* Zn₆SSe₂Te₃ [Cm, monoclinic], neutral zinc self-interstitial, 24-atom cell, from the pure elements: HSE06 formation energy E_f 2.30 eV
* KP2BiSe6 [P21], neutral Se vacancy (site 6 of 6), 40-atom cell, from the pure elements: MACE-MPA-0 (machine-learned potential) formation energy E_f 0.70 eV
* Zr₃Ge₃N₈ [Imm2, orthorhombic], neutral lithium interstitial defect, 28-atom cell, from the pure elements: HSE06 (remark: doubtful: it includes the strain energy of another functional's geometry) formation energy E_f -0.45 eV
* Be₁₂Pd [I4/mmm, tetragonal], neutral palladium-site vacancy, 52-atom cell, Be-rich: HSE06 (remark: doubtful: it includes the strain energy of another functional's geometry) formation energy E_f 3.20 eV
* PdSe [R3m], neutral Se vacancy, 30-atom cell, Se-rich: mBEEF (remark: doubtful: it includes the strain energy of another functional's geometry) formation energy E_f 1.19 eV
* Ta2Mo3 [R-3m], neutral Ta-on-Mo antisite (next to 4 Mo and 4 Ta), 35-atom cell, Ta-rich: HSE06 (remark: doubtful: it includes the strain energy of another functional's geometry) formation energy E_f -0.36 eV
* Ta₄Co₃ [P6/mmm, hexagonal], neutral tantalum-site vacancy (15-fold site), 28-atom cell, Co-rich: HSE06 (remark: doubtful: it includes the strain energy of another functional's geometry) formation energy E_f 4.06 eV
* CaBi2O6 [P-31m], neutral He interstitial, 27-atom cell, from the pure elements: HSE06 (remark: doubtful: it includes the strain energy of another functional's geometry) formation energy E_f 0.76 eV